Simulation summary

| Formula | Symmetry | System | Functional | Remark | E_form [eV] |
|---|---|---|---|---|---|
| orthorhombic Al1 As1 Ga1 P1 | Pmm2 | neutral vacancy on the gallium sublattice (V_Ga), 32-atom supercell, referenced to the pure elements | PBEsol | - | 4.05 |
| ScCuS2 | P3m1 | neutral S vacancy (3-fold site), 36-atom cell, from the pure elements | PBE | - | 2.78 |
| monoclinic NaOH | P21/m | neutral O vacancy, 24-atom cell, from the pure elements | vdW-DF-cx | doubtful: it includes the strain energy of another functional's geometry | 3.67 |
| WRuIr2O8 | Cmmm | neutral O vacancy (next to 1 Ir, 1 Ru and 1 W), 24-atom cell, from the pure elements | PBE | - | 3.37 |
| magnesium metatitanate (MgTiO3) | - | neutral titanium on the magnesium site (Ti_Mg) in a sheet, 30-atom supercell, referenced to the pure elements | LDA | doubtful: it includes the strain energy of another functional's geometry | 0.99 |
| rhombohedral Li2 Nb1 S6 Ta1 | R3 | neutral niobium on the lithium site (Nb_Li) (site 2 of 2), 30-atom supercell, referenced to the pure elements | MACE-MPA-0 (machine-learned potential) | - | 0.01 |
| cubic Hf5 N8 Si1 | F-43m | neutral vacancy on the hafnium sublattice (V_Hf) (4-fold site), 28-atom supercell, referenced to the pure elements | PBE | - | 11.87 |
| tetragonal Al2 Ru1 | I4/mmm | neutral ruthenium on the aluminum site (Ru_Al), 27-atom supercell, Al-rich conditions | r²SCAN | doubtful: it includes the strain energy of another functional's geometry | 4.15 |
| rhombohedral ordered Sc0.8In0.2N | R-3m | neutral indium on the scandium site (In_Sc) (site 2 of 2), 30-atom supercell, referenced to the pure elements | PET-OMat-S (machine-learned potential) | - | 4.65 |
| K2GeF6 | P-3 | neutral F vacancy, 27-atom cell, from the pure elements | vdW-DF-cx | doubtful: it includes the strain energy of another functional's geometry | 4.84 |
| Cu2ClBr | P213 | neutral Cu vacancy (next to 1 Br, 3 Cl and 1 Cu), 32-atom cell, from the pure elements | PBEsol | doubtful: it includes the strain energy of another functional's geometry | -0.62 |
| Bi3 Sb1 Te6 | - | neutral vacancy on the tellurium sublattice (V_Te) (site 5 of 6) in a sheet, 20-atom supercell, referenced to the pure elements | LDA | - | 1.33 |
| Cr2S3 | R-3 | neutral Cr vacancy (site 2 of 3), 30-atom cell, Cr-rich | SCAN | doubtful: it includes the strain energy of another functional's geometry | 4.16 |
| monoclinic La1 Nb2 O8 Y1 | C2 | neutral yttrium on the niobium site (Y_Nb) (site 1 of 2), 24-atom supercell, referenced to the pure elements | SevenNet-0 (machine-learned potential) | - | 2.82 |
| orthorhombic Ge1 N4 Si2 | Imma | neutral hydrogen interstitial (H_i), 28-atom supercell, referenced to the pure elements | LDA | doubtful: it includes the strain energy of another functional's geometry | 2.18 |
| beta-germanium(IV) nitride | - | neutral copper interstitial (Cu_i), 28-atom supercell, N-rich conditions | LDA | doubtful: it includes the strain energy of another functional's geometry | 3.15 |
| trigonal Mo1 Se1 Te3 W1 | P3m1 | neutral lithium interstitial (Li_i), 24-atom supercell, referenced to the pure elements | LDA | doubtful: it includes the strain energy of another functional's geometry | -0.59 |
| LiNbO3-type lithium metatantalate | - | neutral vacancy on the tantalum sublattice (V_Ta), 40-atom supercell, referenced to the pure elements | MACE-MPA-0+D3(BJ) (machine-learned potential) | - | 17.97 |
| cubic actinium dihydride (AcH2) | Fm-3m | neutral vacancy on the actinium sublattice (V_Ac), 48-atom supercell, H-rich conditions | r2SCAN+D3(BJ) | - | 1.66 |
| boron monoarsenide (BAs) | - | neutral arsenic on the boron site (As_B) in a sheet, 32-atom supercell, B-rich conditions | PBEsol | - | -0.64 |
| Si2CGe | Cm | neutral C vacancy, under +2% of biaxial strain in the (10-10) plane (on the ordered crystal's own axes), 32-atom cell, from the pure elements | PBE | - | -2.80 |
| tetragonal caesium silver indium bromide (Cs2AgInBr6) | I4/mmm | neutral vacancy on the cesium sublattice (V_Cs), 30-atom supercell, referenced to the pure elements | PBE+D3(BJ) | doubtful: it includes the strain energy of another functional's geometry | 5.07 |
| InGaAsSb | P3m1 | neutral Ga vacancy (next to 4 As), 32-atom cell, from the pure elements | PBE+D3(BJ) | doubtful: it includes the strain energy of another functional's geometry | 2.76 |
| Al3GaP4 | P-43m | neutral P vacancy, 32-atom cell, from the pure elements | MACE-MPA-0 (machine-learned potential) | - | 3.22 |